First-principles data

| Crystal | Symmetry | Case | Method | Result |
|---|---|---|---|---|
| MgSiP2 | Pna21 | (010)-oriented surface, 4.0 Å film | LDA | electron affinity χ 4.3 eV |
| cubic perovskite CsCdF3 | Pm-3m | neutral Cu interstitial, 40-atom cell, from the pure elements | PET-OMat-S (machine-learned potential) | energy of formation 2.8 eV |
| CuPt-ordered InGaAs2 | R3m | - | PET-OMAD-S (machine-learned potential) | E_form -0.2 eV atom⁻¹ |
| VSnS3Se | P21/m | nanosheet, 1 layer | PBE+D3(BJ) | average DOS within approximately ±0.2 eV of the Fermi level 0.479 states/eV per atom; DOS spin polarization near EF 54.45 %; highest spin moment of any atom 0.805 μ_B |